Mg7Sr2P [P-3] (wavelength: 633, thickness: 10) was studied in r2SCAN, for the best-conducting or the mean polarisation (remark: above a zero of ε1 at 0.54 eV that is too damped to count), where its lowest plasmon energy for the most conductive or the average polarisation equals 10.74 eV.
In4Ni4Ca3 [I-43m] (wavelength: 633, thickness: 10) was studied in r2SCAN, for the best-conducting or the mean polarisation, where its lowest plasmon energy for the most conductive or the average polarisation equals 11.75 eV.
Sc2GeSi2 [Pmmn] was studied in r2SCAN, for the best-conducting or the mean polarisation, where its lowest plasmon energy for the most conductive or the average polarisation equals 16.60 eV.
Within r2SCAN, for the best-conducting or the mean polarisation, Sc2Dy3S6 [C2/m] is found to have a lowest plasmon energy for the most conductive or the average polarisation of 2.14 eV.
Within PBEsol, for the best-conducting or the mean polarisation, BiTl2Na [Fm-3m] (wavelength: 300, thickness: 10) (remark: above a zero of ε1 at 0.23 eV that is too damped to count) is found to have a lowest plasmon energy for the most conductive or the average polarisation of 10.51 eV.
Within r2SCAN+rVV10, for the best-conducting or the mean polarisation, Bi2KPo2 [R-3m] (remark: above a zero of ε1 at 1.90 eV that is too damped to count) is found to have a lowest plasmon energy for the most conductive or the average polarisation of 12.10 eV.
Within r2SCAN, for the best-conducting or the mean polarisation, Pb3BeBa [Pm-3m] is found to have a lowest plasmon energy for the most conductive or the average polarisation of 10.05 eV.
Within r2SCAN, for the best-conducting or the mean polarisation, Pd2MgLi3Ge2 [P-4m2] is found to have a lowest plasmon energy for the most conductive or the average polarisation of 2.52 eV.
Within r2SCAN, for the best-conducting or the mean polarisation, AlNb2ScC2 [P6_3/mmc] (remark: above a zero of ε1 at 1.01 eV that is too damped to count) is found to have a lowest plasmon energy for the most conductive or the average polarisation of 20.25 eV.
Within PBE, for the best-conducting or the mean polarisation, AlPtSc [Pnma] (wavelength: 633, thickness: 10) is found to have a lowest plasmon energy for the most conductive or the average polarisation of 14.73 eV.
PtZr6Sb2 [P-62m] was studied in r2SCAN, for the best-conducting or the mean polarisation, where its lowest plasmon energy for the most conductive or the average polarisation equals 17.14 eV.
Hf2Sc3Se6 [C2/m] was studied in r2SCAN+rVV10, for the best-conducting or the mean polarisation (remark: above a zero of ε1 at 0.97 eV that is too damped to count), where its lowest plasmon energy for the most conductive or the average polarisation equals 19.52 eV.
Within r2SCAN, for the best-conducting or the mean polarisation, ordered Mg0.8Zn0.2PtGe [I-4m2] (remark: above a zero of ε1 at 2.87 eV that is too damped to count) is found to have a lowest plasmon energy for the most conductive or the average polarisation of 17.16 eV.
Bi2AcLiTe [P4/nmm] (wavelength: 633, thickness: 10) was studied in r2SCAN, for the best-conducting or the mean polarisation, where its lowest plasmon energy for the most conductive or the average polarisation equals 14.22 eV.
Within r2SCAN, for the best-conducting or the mean polarisation, Rh6YGe4 [P-6m2] is found to have a lowest plasmon energy for the most conductive or the average polarisation of 19.83 eV.
Within PBEsol, for the best-conducting or the mean polarisation, Mg8Mo5Pd7 [P4/mmm] (wavelength: 633, thickness: 10) (remark: above a zero of ε1 at 9.35 eV that is too damped to count) is found to have a lowest plasmon energy for the most conductive or the average polarisation of 15.02 eV.
Within r2SCAN, for the best-conducting or the mean polarisation, niobium gallium carbide MAX phase [P6_3/mmc] is found to have a lowest plasmon energy for the most conductive or the average polarisation of 19.94 eV.
CuZrSiP [P4/nmm] (wavelength: 633, thickness: 10) was studied in r2SCAN, for the best-conducting or the mean polarisation, where its lowest plasmon energy for the most conductive or the average polarisation equals 18.91 eV.
Within r2SCAN+rVV10, for the best-conducting or the mean polarisation, PtLiSb [F-43m] (remark: above a zero of ε1 at 2.98 eV that is too damped to count) is found to have a lowest plasmon energy for the most conductive or the average polarisation of 15.41 eV.
Within PBEsol, for the best-conducting or the mean polarisation, CaCu3Zn2 [P6/mmm] (wavelength: 800, thickness: 10) (remark: above a zero of ε1 at 7.91 eV that is too damped to count) is found to have a lowest plasmon energy for the most conductive or the average polarisation of 11.37 eV.
ordered Hf0.5Zr0.5N [R-3m] (wavelength: 633, thickness: 10) was studied in PBEsol, for the best-conducting or the mean polarisation, where its lowest plasmon energy for the most conductive or the average polarisation equals 3.19 eV.
Within PBE, for the best-conducting or the mean polarisation, BiSn2Sr [P4/mmm] (wavelength: 633, thickness: 10) is found to have a lowest plasmon energy for the most conductive or the average polarisation of 11.85 eV.
Within r2SCAN, for the best-conducting or the mean polarisation, half-Heusler ZnNiSb (remark: above a zero of ε1 at 1.66 eV that is too damped to count) is found to have a lowest plasmon energy for the most conductive or the average polarisation of 15.92 eV.
ZnMgCa [Pnma] (wavelength: 350, thickness: 10) was studied in PBEsol, for the best-conducting or the mean polarisation, where its lowest plasmon energy for the most conductive or the average polarisation equals 10.38 eV.